Simulation summary

We ran r2SCAN+rVV10 on NbS3-I [#2] and found that its ΔE_f is -0.95 eV per atom.
We ran r2SCAN on Cs2SnF4 [#42] and found that its ΔE_f is -2.72 eV per atom.